| Formula | Space group | Method | Remark | Result |
|---|---|---|---|---|
| MgSSe | Cm, monoclinic | HSE06 hybrid DFT | - | theoretical band gap 1.31 eV |
| GaNaSTe | Cc, monoclinic | r2SCAN meta-GGA | without LO-TO splitting | highest zone-center phonon 358 cm⁻¹ |
| AlC<sub>2</sub>Hf<sub>4</sub>Te | P-6m2, hexagonal | r2SCAN meta-GGA | - | lattice constant a 3.389 Å; lattice constant c 13.72 Å; density 10.87 g/cm³; mean distance to the nearest neighbour 2.463 Å |
| AlSr<sub>2</sub>Zn<sub>2</sub> | Immm, orthorhombic | DFT (PBEsol) | - | phonon-limited resistivity at 300 K 38.1 μΩ cm |